Calculated properties

Q: What does LDA give for the (110) surface of LaYNiCu (F-43m) (9.8 Å film) (remark: doubtful: it includes the strain energy of another functional's geometry)?
A: The surface energy is 0.94 J/m2.

Task: estimate the WC result for the Mo6Ta(11-20) surface (No. 148) (11.8 Å thin film) (remark: doubtful: it includes the strain energy of another functional's geometry).
Answer: surface energy 3.46 J/m2

Q: What does PET-OMat-S (machine-learned potential) give for the Al3Fe2Mn(101) surface (No. 123) (10.8 Å thin film)?
A: The surface energy is 2.08 J/m2.

Q: What does PBEsol give for the PdHfSi2(010) surface (No. 26) (20.9 Å thin film)?
A: The surface energy is 2.61 J/m2.

Q: What does SG4 give for the IrMgO4(001) surface (No. 14) (10.0 Å thin film) (remark: doubtful: it includes the strain energy of another functional's geometry)?
A: The surface energy is 1.32 J/m2.

Task: estimate the r2SCAN+rVV10 result for the Heusler AlFe2Mn(110) surface (No. 225) (4.0 Å thin film) (remark: not the ground state; doubtful: it includes the strain energy of another functional's geometry).
Answer: surface energy 2.52 J/m2

Task: estimate the PBEsol result for the (100) surface of RbAgInCl6 (C2) (10.4 Å film).
Answer: surface energy 0.12 J/m2

Q: What does HSE06 give for the Pd4As(001) surface (No. 114) (8.5 Å thin film) (remark: doubtful: it includes the strain energy of another functional's geometry)?
A: The surface energy is 1.47 J/m2.